Within DFT-r2SCAN, RhSn4 (Ccce) is found to have an unscreened plasma frequency of 4.41 eV, a root mean square (RMS) electron velocity on the Fermi surface of 6.77 ×10⁵ m/s, a product of electrical resistivity ρ and carrier mean free path λ of 18.7 ×10⁻¹⁶ Ω m², a lowest Drude plasma frequency of 4.03 eV, a highest plasma frequency ω_p in any direction of 4.63 eV and a resistivity scaling figure of merit ρλ for the best axis of 16.9 ×10⁻¹⁶ Ω m².
cubic GaFe₄Ta (F4̄3m, cubic) was studied in DFT-r2SCAN, where its unscreened plasma frequency equals 2.67 eV, its root mean square (RMS) electron velocity on the Fermi surface equals 2.79 ×10⁵ m/s, its product of electrical resistivity ρ and carrier mean free path λ equals 21.5 ×10⁻¹⁶ Ω m² and its transport spin polarization equals 26 %.
Within r2SCAN+rVV10, orthorhombic Bi₈InBa₄ (Pmm2, orthorhombic) is found to have an unscreened plasma frequency of 3.67 eV, a root mean square (RMS) electron velocity on the Fermi surface of 7.38 ×10⁵ m/s, a product of electrical resistivity ρ and carrier mean free path λ of 30.1 ×10⁻¹⁶ Ω m², a lowest Drude plasma frequency of 1.25 eV, a highest plasma frequency ω_p in any direction of 4.61 eV and a resistivity scaling figure of merit ρλ for the best axis of 21.7 ×10⁻¹⁶ Ω m².
Within DFT-r2SCAN, hexagonal ScCaB₄ (P6/mmm, hexagonal) is found to have an unscreened plasma frequency of 3.96 eV, a root mean square (RMS) electron velocity on the Fermi surface of 6.10 ×10⁵ m/s, a product of electrical resistivity ρ and carrier mean free path λ of 19.6 ×10⁻¹⁶ Ω m², a lowest Drude plasma frequency of 1.37 eV, a highest plasma frequency ω_p in any direction of 4.75 eV and a resistivity scaling figure of merit ρλ for the best axis of 13.7 ×10⁻¹⁶ Ω m².
Cr2Fe3Rh4 (C2/m) was studied in DFT-r2SCAN, where its unscreened plasma frequency equals 4.42 eV, its root mean square (RMS) electron velocity on the Fermi surface equals 3.53 ×10⁵ m/s, its product of electrical resistivity ρ and carrier mean free path λ equals 10.2 ×10⁻¹⁶ Ω m², its lowest Drude plasma frequency equals 3.47 eV, its highest plasma frequency ω_p in any direction equals 5.39 eV and its resistivity scaling figure of merit ρλ for the best axis equals 6.93 ×10⁻¹⁶ Ω m².
rhombohedral AlPd₆La₂B (R3̄m, rhombohedral) was studied in DFT-r2SCAN, where its unscreened plasma frequency equals 2.89 eV, its root mean square (RMS) electron velocity on the Fermi surface equals 4.10 ×10⁵ m/s, its product of electrical resistivity ρ and carrier mean free path λ equals 26.7 ×10⁻¹⁶ Ω m², its lowest Drude plasma frequency equals 2.73 eV, its highest plasma frequency ω_p in any direction equals 3.18 eV and its resistivity scaling figure of merit ρλ for the best axis equals 21.7 ×10⁻¹⁶ Ω m².
Within DFT-r2SCAN, orthorhombic PtPd₂Rh₂ (Cmcm, orthorhombic) is found to have an unscreened plasma frequency of 5.60 eV, a root mean square (RMS) electron velocity on the Fermi surface of 3.44 ×10⁵ m/s, a product of electrical resistivity ρ and carrier mean free path λ of 6.25 ×10⁻¹⁶ Ω m², a lowest Drude plasma frequency of 4.57 eV, a highest plasma frequency ω_p in any direction of 6.25 eV and a resistivity scaling figure of merit ρλ for the best axis of 5.13 ×10⁻¹⁶ Ω m².
Within DFT-r2SCAN, YSn3 (Cmcm) is found to have an unscreened plasma frequency of 4.64 eV, a root mean square (RMS) electron velocity on the Fermi surface of 7.96 ×10⁵ m/s, a product of electrical resistivity ρ and carrier mean free path λ of 19.6 ×10⁻¹⁶ Ω m², a lowest Drude plasma frequency of 3.01 eV, a highest plasma frequency ω_p in any direction of 5.34 eV and a resistivity scaling figure of merit ρλ for the best axis of 15.4 ×10⁻¹⁶ Ω m².
monoclinic Th₂YRb₃Te₆ (C2/m, monoclinic) was studied in r2SCAN+rVV10, where its unscreened plasma frequency equals 2.32 eV, its root mean square (RMS) electron velocity on the Fermi surface equals 3.75 ×10⁵ m/s, its product of electrical resistivity ρ and carrier mean free path λ equals 35.0 ×10⁻¹⁶ Ω m², its lowest Drude plasma frequency equals 1.24 eV, its highest plasma frequency ω_p in any direction equals 2.70 eV and its resistivity scaling figure of merit ρλ for the best axis equals 25.9 ×10⁻¹⁶ Ω m².
Within DFT-r2SCAN, tetragonal Zn₄Pt₂Rh (I4/mmm, tetragonal) is found to have an unscreened plasma frequency of 5.51 eV, a root mean square (RMS) electron velocity on the Fermi surface of 8.57 ×10⁵ m/s, a product of electrical resistivity ρ and carrier mean free path λ of 14.6 ×10⁻¹⁶ Ω m², a lowest Drude plasma frequency of 4.47 eV, a highest plasma frequency ω_p in any direction of 7.15 eV and a resistivity scaling figure of merit ρλ for the best axis of 8.83 ×10⁻¹⁶ Ω m².
orthorhombic Al₃Co₂Sr (Cmcm, orthorhombic) was studied in DFT-r2SCAN, where its unscreened plasma frequency equals 1.85 eV, its root mean square (RMS) electron velocity on the Fermi surface equals 2.02 ×10⁵ m/s, its product of electrical resistivity ρ and carrier mean free path λ equals 33.0 ×10⁻¹⁶ Ω m², its lowest Drude plasma frequency equals 1.46 eV, its highest plasma frequency ω_p in any direction equals 2.40 eV and its resistivity scaling figure of merit ρλ for the best axis equals 21.4 ×10⁻¹⁶ Ω m².
Within DFT-r2SCAN, monoclinic IrTiP (P2₁/m, monoclinic) is found to have an unscreened plasma frequency of 1.88 eV, a root mean square (RMS) electron velocity on the Fermi surface of 2.30 ×10⁵ m/s, a product of electrical resistivity ρ and carrier mean free path λ of 34.6 ×10⁻¹⁶ Ω m², a lowest Drude plasma frequency of 1.19 eV, a highest plasma frequency ω_p in any direction of 2.59 eV and a resistivity scaling figure of merit ρλ for the best axis of 19.5 ×10⁻¹⁶ Ω m².